{"compound": "Cu2CoGeTe4", "space_group": "I-42m", "method": "GGA-PBEsol", "remark": "not the ground state", "E_form [eV/atom]": 0.00}
{"compound": "rhombohedral Bi2CuKRb2Cs2", "space_group": "R-3m, no. 166", "method": "r²SCAN", "E_form [eV/atom]": -0.41}
{"compound": "tetragonal Bi2SnMg", "space_group": "P4/mmm, no. 123", "method": "r²SCAN", "E_form [eV/atom]": 0.09}
{"compound": "tetragonal AlCo4Ti5", "space_group": "P4/mmm, no. 123", "method": "WC", "remark": "doubtful: it includes the strain energy of another functional's geometry", "E_form [eV/atom]": -0.40}
{"compound": "SrSc2TiO6", "space_group": "P4/mmm", "method": "MACE-MPA-0 (machine-learned potential)", "E_form [eV/atom]": -2.69}
{"compound": "orthorhombic Al2RhNi", "space_group": "Imm2, no. 44", "method": "DFT-LDA", "remark": "doubtful: it includes the strain energy of another functional's geometry", "E_form [eV/atom]": -0.63}
{"compound": "cubic Sc3MgO", "space_group": "Pm-3m, no. 221", "method": "GGA-PBEsol", "E_form [eV/atom]": -1.30}
{"compound": "Fe6In2N", "space_group": "P4/mmm", "method": "GGA-PBEsol", "E_form [eV/atom]": 0.00}
{"compound": "tetragonal Sn2In4FeSc2", "space_group": "I4/mmm, no. 139", "method": "r²SCAN", "E_form [eV/atom]": -0.21}
{"compound": "orthorhombic Co4Hf3Ge4", "space_group": "Immm, no. 71", "method": "optB86b-vdW", "remark": "doubtful: it includes the strain energy of another functional's geometry", "E_form [eV/atom]": -0.60}
{"compound": "tetragonal Ni3FeV2", "space_group": "P4/mmm, no. 123", "method": "HSE", "remark": "doubtful: it includes the strain energy of another functional's geometry", "E_form [eV/atom]": -0.13}
{"compound": "monoclinic PtMo2ReTe8", "space_group": "P2/m, no. 10", "method": "PET-OMat-S (machine-learned potential)", "remark": "doubtful: it includes the strain energy of another functional's geometry", "E_form [eV/atom]": -0.02}
{"compound": "Sc6Pd2Ga3Sn", "space_group": "I4mm", "method": "GGA-PBEsol", "E_form [eV/atom]": -0.72}
{"compound": "rhombohedral In6SnTe10", "space_group": "R-3m, no. 166", "method": "DFT-LDA", "remark": "doubtful: it includes the strain energy of another functional's geometry", "E_form [eV/atom]": -0.26}
{"compound": "rhombohedral SnGeSeTe", "space_group": "R3m, no. 160", "method": "rSCAN", "remark": "doubtful: it includes the strain energy of another functional's geometry", "E_form [eV/atom]": -0.19}
{"compound": "orthorhombic Sn2MgCaO6", "space_group": "Pmn2_1, no. 31", "method": "MACE-MPA-0 (machine-learned potential)", "E_form [eV/atom]": -2.27}
{"compound": "hexagonal Co3SmB2", "space_group": "P6/mmm, no. 191", "method": "MACE-MPA-0 (machine-learned potential)", "E_form [eV/atom]": -0.42}
{"compound": "tetragonal GaFe6Ta", "space_group": "P4/mmm, no. 123", "method": "r²SCAN", "remark": "doubtful: it includes the strain energy of another functional's geometry", "E_form [eV/atom]": 0.01}
{"compound": "trigonal Mg5CaAs4", "space_group": "P-3m1, no. 164", "method": "DFT-LDA", "remark": "doubtful: it includes the strain energy of another functional's geometry", "E_form [eV/atom]": -0.80}
{"compound": "tetragonal Ag3PS4", "space_group": "I-42m, no. 121", "method": "r²SCAN", "E_form [eV/atom]": -0.26}
{"compound": "rhombohedral In3SrBa2Si3H3", "space_group": "R3, no. 146", "method": "GGA-PBEsol", "E_form [eV/atom]": -0.38}
{"compound": "PtNi2CuAl4", "space_group": "P4mm", "method": "vdW-DF-cx", "remark": "doubtful: it includes the strain energy of another functional's geometry", "E_form [eV/atom]": -0.58}
{"compound": "spinel CoNi2O4", "space_group": "Fd-3m", "method": "r²SCAN", "E_form [eV/atom]": -1.17}
{"compound": "Ga2Al10AsP7Sb4", "space_group": "Cm", "method": "SevenNet-0 (machine-learned potential)", "E_form [eV/atom]": -0.39}